r2SCAN+rVV10 run on TiN/o-Hf0.5Zr0.5O2/TiN stack in short circuit ((001)-oriented Pca2_1 film, Ti-terminated (111) electrodes), 6 cation planes thick, ordered alloy, rock-salt TiN strained to fit the film, abrupt single-domain model, polarization counted from cubic fluorite, at the interface that the polarization points away from (remark: not checked against measurements; the film became distorted at an interface) finished: areal number density of film Hf to electrode Ti contacts = 12.6 per nm², minimum d(Hf–Ti) across the interface (film Hf, electrode Ti) = 2.90 Å, avg. contact length, film Hf to electrode Ti = 3.39 Å